Computed values

Formula  Space group  Case  Functional  Remark  Result  measured
F4SbTl  C2  -  DFT-r2SCAN  doubtful: two programs disagree under PBEsol  length of lattice vector a 7.706 Å; lattice parameter b 4.813 Å; lattice parameter c 6.377 Å; conventional unit-cell parameter β 104.4 deg  -
La3Mg2Sn  Cmmm  +1.2% [010] uniaxial strain  DFT-PBEsol  -  atomic volume 30 Å³ per atom  -
15R-CSi  R3m  strained +1.5% in shear between [11-20] and [1-100]  BLYP  -  direction-averaged hole mass m_h (harmonic mean) 0.737 m0  unstrained CSi (6H, P63mc): hole mass 1 m_e
Ba2BiSbO6  R-3  +1% biaxial strain in the (0001) plane  PET-MAD-S 1.6 (machine-learned potential)  -  E(ε) − E(0) 2.150 meV/atom; mean in-plane stress (negative in compression) 2.183 GPa  -